Simulation summary

Compound & System & Method & Remark & Result \\
\hline
a free-standing (110) film of 8 cation layers cut from polar orthorhombic (Pca21) HfO2 & polar axis c, with 3 HF taken up on each face per 36 Å² cell & one-shot HSE06 on r²SCAN+rVV10 orbitals and geometries & not checked against measurements; sensitive to the arrangement of H; the k-mesh can miss a band edge & VBM depth below the mean vacuum level of the two faces 8.67 eV; average electron affinity (EA) of the top and bottom surfaces 2.35 eV; theoretical band gap (counting any surface states) 6.32 eV \\
Pbcn GeO2 (001) slab model (α-PbO2 prototype, 6 cation layers, no substrate) & indexed with a = 4.3 Å, b = 5.3 Å, c = 4.8 Å, no adsorbates & r²SCAN+rVV10 & the same calculation in HSE06 missed its lab check; the k-mesh can miss a band edge & bulk-referenced ionization potential (average of the two surfaces) 8.11 eV \\
slab model of the tetragonal ZrO2 (101) surface (P42/nmc, free-standing, 6 cation layers) & indexed on a 3.6 × 3.6 × 5.2 Å cell, 1×2 cell, bare, doped with 2 Y for Zr and 1 O vacancy per 91 Å² cell, dopants in the second cation layer & one-shot HSE06 on r²SCAN+rVV10 orbitals and geometries & not checked against measurements; the k-mesh can miss a band edge & vacuum level on the side nearer the dopants minus the valence band edge energy 7.52 eV; far-side ionization potential (IP) 8.07 eV; electron affinity Eea of the film face nearer the dopant atoms 1.90 eV; electron affinity (EA) at the face farther from the dopants 2.44 eV; theoretical band gap (counting any surface states) 5.62 eV \\
6-cation-layer unsupported (112) slab of anatase TiO2 (space group I41/amd) & biaxial strain ε = -2%, bare surfaces & one-shot HSE06 on r²SCAN+rVV10 orbitals and geometries & not checked against measurements; the k-mesh can miss a band edge & VBM depth below the mean vacuum level of the two faces 8.86 eV \\
free-standing (-111) slab of monoclinic (P21/c) Hf0.5Zr0.5O2 with 6 cation layers & Hf and Zr in alternate planes, bare, doped with 1 Si for Hf per 44 Å² cell, dopants in the second cation layer & one-shot HSE06 on r²SCAN+rVV10 orbitals and geometries & not checked against measurements; the k-mesh can miss a band edge & vacuum level on the side nearer the dopants minus the valence band edge energy 7.17 eV; far-side ionization potential (IP) 7.58 eV; electron affinity Eea of the film face nearer the dopant atoms 2.23 eV; electron affinity (EA) at the face farther from the dopants 2.63 eV; theoretical band gap (counting any surface states) 4.94 eV \\
unsupported (001) nanosheet comprising 6 cationic layers of orthorhombic Pca21-ZrO2 & polar along c, added OH⁻/H⁺ ion pairs at 1 per 27 Å² cell, anion on the positive face and cation on the negative & r²SCAN+rVV10 & the same calculation in HSE06 missed its lab check; sensitive to the arrangement of H; the k-mesh can miss a band edge & depth of the bulk valence band maximum below the vacuum level of the positive polar face 6.78 eV; depth of the bulk valence band maximum below the vacuum level of the negative polar face 6.80 eV \\
free-standing (001) slab of monoclinic (P21/c) Hf0.5Zr0.5O2 with 6 cation layers & interleaved Hf and Zr planes, top and bottom surfaces each with 2 HF adsorbed per 27 Å² cell & HSE06 on r²SCAN+rVV10 geometries & not checked against measurements; sensitive to the arrangement of H; the k-mesh can miss a band edge & ionization energy of the surface with the higher vacuum level 8.87 eV; ionisation energy I measured to the lower of the slab's two vacuum levels 7.57 eV; higher-vacuum-level-side electron affinity 3.34 eV; electron affinity of the surface with the lower vacuum level 2.05 eV; theoretical band gap (counting any surface states) 5.53 eV \\
freestanding (11-20)-oriented α-Al2O3 (corundum structure, R-3c) film 6 cation layers thick & NH3 adsorbed on both surfaces at 1 per 36 Å² each, indexed to lattice parameters 4.8, 4.8 and 13.0 Å & r²SCAN+rVV10 & not checked against measurements; sensitive to the arrangement of H; the k-mesh can miss a band edge & VBM depth below the mean vacuum level of the two faces 5.72 eV; average electron affinity (EA) of the top and bottom surfaces 1.24 eV; theoretical band gap (counting any surface states) 4.48 eV \\
12-cation-layer free-standing (100) slab of NaCl-type GaN (Fm-3m) & bare surfaces & r²SCAN+rVV10 & the same calculation in HSE06 missed its lab check; the k-mesh can miss a band edge & bulk-referenced ionization potential (average of the two surfaces) 4.88 eV \\
freestanding (0001)-oriented α-Ga2O3 (corundum structure, R-3c) film 5 cation layers thick & indexed with a = 5.0 Å, b = 5.0 Å, c = 13.4 Å, no adsorbates & r²SCAN+rVV10 & the same calculation in HSE06 missed its lab check; the k-mesh can miss a band edge & bulk-referenced ionization potential (average of the two surfaces) 7.26 eV \\